Calculated properties

Within r²SCAN+rVV10, the reaction O-H* + MoCl5 → O-MoCl4* + HCl at a full inhibitor layer of (3-aminopropyl)triethoxysilane (bound by APTES + H* → SiC7H18NO2* + C2H6O; 1.4 per nm²) on amorphous SiO2 with 4.1 OH per nm² (1.45 nm² cell) (remark: an unconfirmed saddle; one patch of a glass that a learned potential made; the slab has a lower form) is found to have a d(H–Cl) of the reacting pair at the TS of 1.70 Å, a d(Mo–O) of the reacting pair at the TS of 1.96 Å, a d(O–H)_TS, shortest of 3 reacting pairs of 1.00 Å, a TS O–H distance (reacting, longest of 3) of 1.67 Å and a d(Mo–Cl) of the reacting pair at the TS of 2.56 Å.